Computed values

r2SCAN+rVV10 on rescaled r2SCAN geometries run on TiN [Fm-3m], C trapped at a vacancy of N, C next to 6 Ti (remark: not checked against measurements) finished: Eb of interstitial C to the vacancy (no ZPE, Eb > 0 for attraction) = 7.25 eV, vacancy trap binding energy for the carbon interstitial (attraction positive, r2SCAN ZPVE included) = 7.25 eV
RPBE on rescaled r2SCAN geometries run on Ta5N6 [P63/mcm], C trapped at a vacancy of N, C next to 5 Ta and 1 N (remark: not checked against measurements; the real crystal is probably full of vacancies, unlike this ideal one) finished: Eb of interstitial C to the vacancy (no ZPE, Eb > 0 for attraction) = 5.07 eV, vacancy trap binding energy for the carbon interstitial (attraction positive, r2SCAN ZPVE included) = 5.08 eV